Relaxed structures from a DFT study of these cases:
- Ge on Ga's site with added H near the interface of Al2O3 on GaN(0001)
- Ge on Ga's site near the interface of Al2O3 on GaN(0001)

They can include metastable forms and reference structures, such as a clean host or a free molecule. Learned potentials proposed many of the starting structures, and made any amorphous part.

A periodic cell (Al52Ga74GeH4N75O79, charge +1), relaxed in r2SCAN:
285
Lattice="11.4785 0 0 -0.4415 11.47 0 -0.3313 -0.3754 23.6772" pbc="T T T"
N 7.858 5.498 0.037
N 0.792 10.088 0.036
N 8.737 2.458 0.108
N 2.522 4.006 0.077
N 10.95 4.786 0.123
N 6.96 8.554 0.15
N 6.536 0.173 0.231
N 0.334 1.689 0.189
N 4.745 6.265 0.168
N 3.902 9.365 0.186
N 1.681 7.062 0.25
N 10.041 7.832 0.291
N 9.152 10.89 0.282
Ga 5.157 1.485 0.665
Ga 2.156 2.195 0.694
Ga 7.351 3.739 0.666
Ga 4.309 4.467 0.744
Ga 2.543 10.628 0.735
Ga 8.297 0.733 0.844
Ga 10.471 3.009 0.762
Ga 1.221 5.242 0.795
Ga 9.571 6.003 0.797
Ga 6.553 6.75 0.765
Ga 3.479 7.573 0.812
Ga 0.339 8.356 0.825
Ga 5.666 9.828 0.819
Ga 10.963 11.338 0.789
Ga 8.681 9.084 0.879
N 5.182 1.442 2.663
N 2.109 2.202 2.672
N 10.5 2.972 2.719
N 7.393 3.729 2.672
N 4.304 4.49 2.711
N 1.224 5.264 2.742
N 6.528 6.787 2.73
N 2.539 10.623 2.707
N 10.95 11.376 2.738
N 8.285 0.692 2.776
N 9.609 6.015 2.753
N 3.433 7.564 2.755
N 0.351 8.329 2.766
N 8.721 9.091 2.808
N 5.645 9.855 2.761
Ga 3.43 0.938 3.333
Ga 0.35 1.699 3.349
Ga 5.638 3.216 3.324
Ga 4.76 6.272 3.348
Ga 6.505 0.186 3.358
Ga 8.723 2.486 3.362
Ga 2.546 3.977 3.351
Ga 10.938 4.749 3.378
Ga 7.836 5.498 3.353
Ga 1.67 7.043 3.384
Ga 10.054 7.802 3.38
Ga 6.952 8.567 3.396
Ga 3.867 9.357 3.361
Ga 0.793 10.112 3.38
Ga 9.175 10.885 3.388
N 6.517 0.18 5.314
N 3.419 0.932 5.306
N 0.344 1.687 5.32
N 8.737 2.468 5.324
N 5.64 3.222 5.291
N 2.535 3.982 5.316
N 10.939 4.744 5.338
N 7.846 5.515 5.31
N 4.755 6.288 5.307
N 1.658 7.043 5.344
N 10.062 7.806 5.343
N 6.962 8.586 5.344
N 3.86 9.357 5.326
N 0.78 10.103 5.337
N 9.185 10.879 5.349
Ga 5.186 1.446 5.938
Ga 7.403 3.735 5.945
Ga 4.313 4.497 5.917
Ga 6.527 6.792 5.942
Ga 3.432 7.562 5.941
Ga 5.633 9.87 5.948
Ga 2.538 10.626 5.943
Ga 11.39 -0.089 5.961
Ga 8.285 0.682 5.952
Ga 2.101 2.203 5.964
Ga 10.503 2.96 5.97
Ga 1.219 5.256 5.977
Ga 9.607 6.018 5.956
Ga 0.341 8.322 5.955
Ga 8.738 9.088 5.964
N 8.3 0.662 7.91
N 5.166 1.438 7.889
N 2.091 2.2 7.93
N 10.52 2.936 7.937
N 7.413 3.734 7.899
N 4.31 4.508 7.863
N 9.613 6.023 7.912
N 6.539 6.812 7.889
N 3.422 7.571 7.894
N 8.758 9.087 7.918
N 5.616 9.884 7.899
N 2.472 10.609 7.938
N 1.207 5.27 7.954
N 0.357 8.37 7.954
N -0.477 11.329 7.964
Ga 8.733 2.449 8.542
Ga 5.63 3.231 8.5
Ga 2.569 3.985 8.537
Ga 4.769 6.293 8.484
Ga 6.965 8.613 8.511
Ga 3.869 9.344 8.54
Ga 6.51 0.201 8.554
Ga 3.42 0.95 8.585
Ga 0.354 1.681 8.636
Ga 10.9 4.742 8.579
Ga 7.839 5.526 8.554
Ga 1.689 7.047 8.579
Ga 10.04 7.785 8.589
Ge 0.787 10.082 8.601
Ga 9.174 10.866 8.582
N 5.627 3.253 10.424
N 4.776 6.321 10.405
N 6.98 8.669 10.441
N 6.483 0.251 10.498
N 3.395 0.928 10.528
N 8.738 2.449 10.477
N 2.597 3.977 10.494
N 7.811 5.534 10.514
N 10.063 7.755 10.533
N 3.847 9.374 10.47
N 0.796 10.027 10.497
N 9.213 10.883 10.518
N 0.342 1.634 10.619
N 10.872 4.743 10.55
N 1.693 7.033 10.552
Ga 7.388 3.719 11.046
Ga 1.221 5.213 11.004
Ga 10.469 2.931 11.148
Ga 4.375 4.558 11.068
Ga 6.505 6.869 11.07
Ga 3.49 7.585 11.089
Ga 8.76 9.108 11.097
Ga 5.63 9.927 11.067
Ga 8.272 0.671 11.18
Ga 5.147 1.524 11.169
Ga 2.123 2.218 11.201
Ga 2.554 10.619 11.195
Ga 9.528 6.015 11.28
Ga 0.326 8.216 11.251
Ga -0.529 11.285 11.291
H 8.314 0.59 12.71
O 1.105 5.028 12.83
O 6.577 7.397 12.827
O 4.772 1.938 12.94
O 7.312 3.359 12.864
O 4.777 4.783 12.906
O 3.877 7.516 12.884
O 9.071 8.956 12.915
O 5.314 10.015 12.872
O 1.835 2.451 13.028
O -0.229 10.677 13.047
O 10.396 3.004 13.075
O 9.031 6.131 13.129
O 0.228 7.846 13.142
O 2.542 10.821 13.06
Al 5.602 3.308 13.743
Al 8.133 7.671 13.666
Al 0.514 3.59 13.792
Al 5.288 8.403 13.809
Al 8.723 2.908 13.885
Al 4.035 6.073 13.912
Al 0.845 6.376 13.938
Al 4.143 10.924 13.947
Al 10.563 9.187 14.073
Al 1.129 11.123 14.292
Al 2.859 2.386 14.5
O 8.658 1.333 14.738
O -0.279 5.228 14.824
O 2.435 6.196 14.751
O 6.962 8.634 14.845
Al 9.346 5.74 14.914
O 5.549 0.48 15.006
O 4.125 3.592 14.982
O 4.241 9.439 14.968
O 5.081 6.872 15.055
O 9.654 7.631 15.09
O 3.071 0.714 15.172
O 0.42 0.773 15.154
O 6.66 2.982 15.216
O 8.976 4.025 15.177
O 0.701 9.607 15.212
O 9.441 10.252 15.197
O 1.378 3.128 15.342
Al 10.146 0.507 15.365
Al 7.035 1.181 15.59
O 7.529 5.954 15.637
Al 7.961 9.65 15.935
Al 6.501 7.328 16.123
Al 7.459 4.231 16.281
Al 4.517 0.844 16.498
Al 2.429 6.503 16.498
Al 0.633 1.984 16.625
Al -0.15 5.089 16.635
O 7.266 11.105 16.558
Al 4.337 3.965 16.713
Al 4.074 9.171 16.66
O 10.333 1.465 16.824
O 2.597 8.225 16.834
O 9.731 5.834 16.946
O 0.742 6.543 16.863
Al 0.97 9.078 16.877
Al 9.616 7.618 17.022
O 7.967 8.278 17.071
O 6.156 1.45 17.205
O 3.811 2.365 17.262
O 5.329 8.065 17.345
O 5.916 4.531 17.353
O 3.217 5.213 17.401
O 10.756 8.917 17.425
O 0.02 3.575 17.496
O 3.982 10.764 17.46
O 8.503 3.828 17.763
Al 9.554 2.463 18.021
Al 7.148 0.373 18.08
O 1.517 1.39 18.099
O 1.548 9.85 18.46
Al 9.055 5.367 18.691
O 8.497 1.194 18.756
Al 3.291 2.319 18.953
O 9.69 7.226 18.991
Al 5.068 7.683 19.06
Al 10.269 9.319 19.109
Al 1.533 -0.023 19.193
Al 5.885 4.64 19.184
O 2.134 3.677 19.346
O 5.906 10.802 19.252
O -0.632 11.032 19.301
Al 0.309 3.482 19.378
O 10.704 4.969 19.436
Al 2.922 5.323 19.37
O 4.642 6.014 19.409
O 1.665 6.645 19.444
O 3.742 8.819 19.422
O 8.679 10.129 19.358
Al 4.092 10.659 19.362
O 10.566 2.208 19.489
O 3.39 0.606 19.597
Al 1.938 8.45 19.644
Al 9.864 0.512 19.681
O 4.802 3.272 19.656
O 7.527 5.21 19.697
Al -0.204 6.673 19.814
O 6.494 8.098 19.936
Al 7.11 9.691 19.866
O 0.106 8.508 20.073
O 1.577 -0.282 21.132
O 6.726 2.086 21.34
O 0.531 3.631 21.306
O 3.038 5.141 21.298
O 3.975 10.625 21.326
O 9.324 0.635 21.413
Al 5.233 2.941 21.542
O 5.798 4.772 21.529
O 2.033 8.648 21.468
O 3.402 2.289 21.552
O 8.957 3.859 21.577
Al 7.596 5.132 21.64
O 10.777 6.32 21.555
O 7.237 9.761 21.637
Al 3.16 0.46 21.67
O 8.016 6.92 21.724
O 4.825 7.642 21.742
O 10.023 9.264 21.743
Al 0.471 9.592 21.759
Al 8.342 2.135 21.894
Al 2.23 3.645 21.86
Al 10.602 4.521 21.915
Al 6.626 8.07 21.884
Al 4.472 5.896 21.981
Al 3.659 9.004 22.005
Al 9.623 7.528 22.14
Al 8.761 10.481 22.138
H -0.019 1.292 22.845
H 6.241 -0.232 22.886
H 1.348 6.713 22.907
N 3.089 0.512 23.65
N 5.257 2.865 23.649

A periodic cell (Al52Ga74GeH4N75O79, charge -1), relaxed in r2SCAN:
285
Lattice="11.4785 0 0 -0.4415 11.47 0 -0.3313 -0.3754 23.6772" pbc="T T T"
N 7.863 5.5 0.022
N 0.795 10.09 0.022
N 8.74 2.46 0.096
N 2.526 4.008 0.071
N 10.955 4.79 0.117
N 6.964 8.556 0.14
N 6.54 0.176 0.218
N 0.337 1.691 0.175
N 4.751 6.267 0.156
N 1.686 7.064 0.238
N 3.908 9.367 0.181
N 10.046 7.836 0.28
N 9.156 10.892 0.274
Ga 5.161 1.488 0.665
Ga 2.159 2.195 0.695
Ga 7.355 3.741 0.667
Ga 4.313 4.47 0.744
Ga 2.546 10.63 0.736
Ga 8.3 0.736 0.843
Ga 10.475 3.011 0.762
Ga 1.226 5.246 0.797
Ga 9.575 6.007 0.798
Ga 6.557 6.752 0.767
Ga 3.483 7.574 0.812
Ga 0.344 8.359 0.824
Ga 5.672 9.832 0.822
Ga 10.968 11.342 0.788
Ga 8.685 9.086 0.88
N 5.185 1.447 2.653
N 2.112 2.205 2.664
N 10.5 2.975 2.711
N 7.394 3.733 2.663
N 4.308 4.493 2.703
N 1.227 5.268 2.736
N 9.61 6.019 2.745
N 6.53 6.79 2.723
N 3.437 7.566 2.748
N 2.541 10.626 2.699
N 10.952 11.379 2.73
N 8.287 0.696 2.768
N 0.353 8.333 2.759
N 8.722 9.094 2.802
N 5.649 9.859 2.756
Ga 3.433 0.941 3.336
Ga 5.64 3.219 3.329
Ga 6.507 0.19 3.364
Ga 0.353 1.702 3.352
Ga 8.724 2.489 3.365
Ga 2.549 3.979 3.355
Ga 10.94 4.751 3.381
Ga 7.839 5.5 3.358
Ga 4.763 6.274 3.354
Ga 1.673 7.047 3.388
Ga 10.057 7.805 3.386
Ga 6.955 8.57 3.403
Ga 3.87 9.36 3.366
Ga 0.795 10.116 3.384
Ga 9.177 10.888 3.392
N 6.518 0.182 5.315
N 3.423 0.934 5.304
N 0.346 1.692 5.317
N 8.736 2.47 5.323
N 5.642 3.223 5.292
N 2.539 3.985 5.315
N 10.94 4.747 5.336
N 7.847 5.517 5.312
N 4.758 6.289 5.309
N 1.661 7.046 5.342
N 10.062 7.809 5.343
N 6.963 8.588 5.347
N 3.864 9.357 5.325
N 0.782 10.107 5.336
N 9.183 10.881 5.347
Ga 5.187 1.448 5.948
Ga 4.314 4.498 5.927
Ga 3.433 7.564 5.949
Ga 11.389 -0.084 5.968
Ga 8.286 0.685 5.963
Ga 2.103 2.205 5.969
Ga 10.503 2.963 5.976
Ga 7.404 3.737 5.955
Ga 1.221 5.259 5.983
Ga 9.61 6.02 5.965
Ga 6.528 6.794 5.952
Ga 0.343 8.325 5.964
Ga 8.739 9.091 5.973
Ga 5.633 9.873 5.959
Ga 2.541 10.629 5.951
N 8.294 0.667 7.922
N 5.166 1.443 7.901
N 2.092 2.202 7.936
N 10.514 2.943 7.942
N 7.409 3.739 7.91
N 4.311 4.51 7.875
N 9.612 6.027 7.921
N 6.537 6.816 7.9
N 3.422 7.574 7.903
N 8.757 9.092 7.928
N 5.617 9.889 7.913
N 2.476 10.611 7.944
N 1.208 5.272 7.958
N 0.356 8.371 7.962
N -0.485 11.337 7.968
Ga 5.629 3.233 8.515
Ga 2.566 3.987 8.545
Ga 4.767 6.297 8.494
Ga 6.966 8.617 8.521
Ga 6.507 0.206 8.571
Ga 3.418 0.95 8.594
Ga 0.351 1.685 8.639
Ga 8.732 2.452 8.551
Ga 10.903 4.745 8.587
Ga 7.84 5.529 8.564
Ga 1.687 7.048 8.589
Ga 10.043 7.788 8.6
Ga 3.867 9.347 8.55
Ge 0.785 10.088 8.611
Ga 9.173 10.872 8.59
N 5.626 3.253 10.448
N 4.775 6.325 10.419
N 6.476 0.257 10.525
N 3.397 0.926 10.547
N 8.736 2.45 10.493
N 2.6 3.975 10.51
N 7.81 5.535 10.532
N 6.982 8.67 10.457
N 3.849 9.374 10.488
N 0.796 10.027 10.521
N 9.211 10.886 10.534
N 0.338 1.633 10.632
N 10.871 4.743 10.567
N 1.693 7.03 10.572
N 10.063 7.755 10.552
Ga 1.22 5.209 11.012
Ga 7.389 3.721 11.058
Ga 4.373 4.563 11.079
Ga 6.505 6.872 11.075
Ga 3.484 7.586 11.103
Ga 8.764 9.11 11.103
Ga 5.629 9.928 11.074
Ga 8.272 0.672 11.19
Ga 5.133 1.531 11.196
Ga 2.115 2.216 11.197
Ga 10.469 2.931 11.153
Ga 2.549 10.617 11.208
Ga 9.53 6.015 11.29
Ga 0.329 8.219 11.267
Ga -0.527 11.286 11.302
H 8.306 0.603 12.723
O 1.112 5.016 12.849
O 6.57 7.393 12.842
O 7.311 3.359 12.886
O 4.788 4.798 12.923
O 3.872 7.515 12.907
O 9.066 8.961 12.934
O 5.323 10.004 12.891
O 4.733 1.975 12.979
O 1.834 2.436 13.036
O 10.4 2.997 13.1
O -0.233 10.674 13.072
O 2.55 10.827 13.088
O 9.016 6.133 13.155
O 0.219 7.844 13.18
Al 8.126 7.672 13.667
Al 5.607 3.333 13.757
Al 0.528 3.568 13.794
Al 5.286 8.389 13.814
Al 8.732 2.909 13.891
Al 4.026 6.069 13.93
Al 0.839 6.367 13.944
Al 4.152 10.9 13.956
Al 10.565 9.186 14.076
Al 1.13 11.132 14.295
Al 2.897 2.389 14.476
O 8.655 1.339 14.759
O -0.288 5.234 14.841
O 2.425 6.199 14.773
Al 9.339 5.742 14.925
O 6.962 8.626 14.862
O 5.545 0.475 15.011
O 4.126 3.621 15
O 4.243 9.426 14.986
O 5.078 6.864 15.075
O 9.652 7.633 15.115
O 3.067 0.734 15.203
O 0.42 0.782 15.151
O 6.647 2.984 15.24
O 8.97 4.024 15.191
O 0.713 9.628 15.235
O 9.444 10.25 15.215
O 1.396 3.13 15.349
Al 10.148 0.506 15.363
Al 7.028 1.182 15.595
O 7.524 5.948 15.667
Al 7.963 9.645 15.944
Al 6.498 7.325 16.134
Al 7.459 4.226 16.299
Al 4.507 0.846 16.502
Al 2.418 6.496 16.518
Al 0.646 1.976 16.615
Al -0.162 5.075 16.641
O 7.259 11.098 16.56
Al 4.344 3.969 16.73
Al 4.068 9.163 16.674
O 10.343 1.442 16.833
O 0.743 6.506 16.919
O 2.586 8.22 16.853
Al 0.976 9.106 16.892
O 9.726 5.834 16.963
Al 9.62 7.62 17.029
O 7.97 8.281 17.089
O 6.152 1.443 17.212
O 3.82 2.371 17.28
O 5.921 4.528 17.378
O 3.229 5.22 17.419
O 5.33 8.063 17.356
O 10.767 8.914 17.438
O -0.004 3.554 17.495
O 3.981 10.761 17.463
O 8.51 3.822 17.775
Al 9.577 2.465 18.015
Al 7.154 0.373 18.081
O 1.514 1.387 18.1
O 1.559 9.862 18.47
O 8.505 1.198 18.747
Al 9.06 5.366 18.696
Al 3.307 2.326 18.971
O 9.698 7.234 19.003
Al 5.072 7.683 19.07
Al 10.268 9.309 19.123
Al 1.534 -0.016 19.201
Al 5.893 4.645 19.209
O 2.135 3.68 19.335
O 8.678 10.132 19.34
O 5.91 10.803 19.252
O -0.629 11.025 19.308
Al 0.314 3.479 19.379
O 10.716 4.971 19.424
Al 2.93 5.323 19.373
O 4.647 6.018 19.419
O 3.748 8.822 19.415
Al 4.095 10.662 19.362
O 10.574 2.202 19.495
O 1.681 6.648 19.46
O 3.397 0.609 19.593
Al 1.947 8.453 19.646
Al 9.866 0.51 19.674
O 4.805 3.276 19.666
O 7.538 5.218 19.699
Al -0.19 6.673 19.809
O 6.504 8.098 19.931
Al 7.115 9.691 19.861
O 0.12 8.507 20.072
O 1.583 -0.277 21.127
O 6.735 2.094 21.321
O 0.537 3.636 21.299
O 3.047 5.135 21.293
O 3.98 10.627 21.317
O 9.321 0.634 21.401
O 3.398 2.289 21.537
O 5.808 4.778 21.51
O 10.783 6.319 21.545
O 2.044 8.658 21.463
Al 5.24 2.941 21.554
O 8.967 3.861 21.565
Al 7.606 5.137 21.649
O 7.242 9.763 21.628
Al 3.164 0.462 21.674
O 8.023 6.926 21.715
O 4.829 7.647 21.728
O 10.023 9.267 21.718
Al 0.478 9.596 21.76
Al 8.347 2.138 21.889
Al 2.233 3.646 21.866
Al 10.609 4.523 21.92
Al 6.633 8.073 21.886
Al 4.479 5.899 21.976
Al 3.668 9.009 22.01
Al 9.63 7.53 22.134
Al 8.764 10.483 22.137
H -0.015 1.295 22.83
H 6.244 -0.23 22.874
H 1.353 6.714 22.895
N 3.094 0.513 23.638
N 5.26 2.869 23.628
